When Ge1 Si5 (P-3m1) (under uniaxial strain of -2% in the [0001] direction) is calculated with Tersoff (force field), the lowest zone-centre optic mode frequency (negative when imaginary) is 62.04 cm-1. We ran GGA-PBEsol on Au2 La1 Pt1 (C2/c) (under uniaxial strain of +1.6% in the [100] direction) and found that its calculated band gap is 0.00 eV. When Al5 Ni6 Sn1 (Cmmm) is calculated with MACE-MPA-0 (machine-learned potential), the B_0 is 161 GPa. When Bi2Si3O9 (P63/m) is calculated with r²SCAN, the calculated band gap is 4.21 eV. We ran PBEsol+DMFT on Ni3 V1 (P63/mmc) (at the lattice parameters of VCu3) and found that its long-time d-shell moment in the paramagnet (maximum over sites) is 0.770 Bohr magnetons, its maximum short-time (τ = 0) d-shell moment is 2.099 Bohr magnetons and its ratio of the quasiparticle effective mass to the band mass is 1.729. We ran PET-OMAD-S (machine-learned potential) on Cd1 K4 Sn2 Zn1 (Cm) and found that its B_0 is 14 GPa. We ran MEAM (force field) on Co1 Cr1 Mn14 (P4/mmm) and found that its G_VRH is 41.94 GPa, its modulus of elasticity (Hill average) is 114.5 GPa, its C11 is 212.6 GPa, its C12 is 87.28 GPa, its C13 is 124.9 GPa and its C33 is 175.3 GPa. When Pb3Zn2S2Te3 (Imm2) is calculated with DFT-LDA, the calculated band gap is 0.00 eV. When C40 TiSi2 (P6222) (+2% biaxial strain parallel to (10-10)) is calculated with HISS, the calculated band gap is 0.00 eV. As measured, unstrained TiSi2 (face-centred orthorhombic, Fddd) has a band gap of 0 eV (a metal, no gap). We ran HSE on Al2 B2 Ga1 P5 (R3m) and found that its photon energy at which the absorption coefficient reaches 10 μm⁻¹ is 3.604 eV, its reflectance at 589 nm is 25.90 %, its RI at 589 nm is 3.073, its optical constant k at λ = 589 nm is 0.002, its RI at 193 nm is 2.610 and its optical constant k at λ = 193 nm is 3.492. We ran HSE on Cr2 Ir1 O8 Sb1 (Cmmm) (at the lattice parameters of IrCr2BiO8) (remark: doubtful) and found that its largest on-site spin moment is 2.835 Bohr magnetons. When C3 Si2 Zr5 (R-3m) is calculated with PET-MAD-S 1.6 (machine-learned potential), the G_VRH is 81.77 GPa, the modulus of elasticity (Hill average) is 209.0 GPa, the C11 is 249.9 GPa, the C12 is 112.5 GPa, the C13 is 117.7 GPa and the C33 is 217.7 GPa. When C6H4F8N2O6 (P-1) is calculated with PBE0-1/3+SOC, the calculated band gap is 8.12 eV. We ran HSE on Ag2 Mg1 O4 Si1 (I-4) (at 8 GPa) and found that its calculated direct band gap is 2.843 eV. We ran r²SCAN on fergusonite LuNbO4 (C2/c) (+1% uniaxial strain along [010]) and found that its calculated direct band gap is 4.179 eV. We ran PBEsol+U on Cl6 Li2 Mn1 Pb1 (P-1) (moments aligned ↑↑↓) and found that its largest on-site spin moment is 4.444 Bohr magnetons and its ΔE vs. the calculation with initially parallel spins is -1.177 meV per Mn atom. When Ga1 In3 N2 Sb2 (Pm) is calculated with rev-vdW-DF2, the heat of formation is 0.03 eV/atom. We ran HSE on Hg2 Mg1 Se4 Zn1 (Ama2) and found that its calculated band gap is 1.03 eV. We ran GGA-PBEsol on InScZnO4 (R3m) and found that its volume per atom is 12.5 Å³ per atom. We ran r²SCAN on Ga2 S2 Te1 (I41md) (-2% biaxial strain parallel to (110)) and found that its volume per atom is 25.3 Å³ per atom. When C1 S2 (Cmce) is calculated with r2SCAN+D3(BJ) (remark: doubtful), the orientationally averaged effective hole mass (harmonic average) is 1.237 m_e. When Cl6 Ni1 Pb1 (R-3) is calculated with PBEsol+SOC, the calculated band gap is 0.26 eV. When CH4N2Se (Pmc21) is calculated with evGW0@r2SCAN, the calculated direct band gap is 5.694 eV. When Al5 As3 P2 (Imm2) is calculated with r²SCAN, the volume per atom is 21.9 Å³ per atom.